Simulation summary

When the reaction cyclo[CCCHCHCH]* → CCHCHCHC* on Mo(110) precovered with 10.7 O per nm² (1.12 nm² cell) is calculated with harmonic transition-state theory on optB88-vdW//rev-vdW-DF2 (remark: the same calculation in rev-vdW-DF2 missed its lab check on clean surfaces' barriers; the layer rearranges into a higher form than its reference, and a lower one may exist; the layer has a lower arrangement that the search missed; the barrier may be far too high, as the path may not begin at the reactant's lowest pose), the log10 of the reverse rate coefficient in s⁻¹ at 300 °C is 3.3.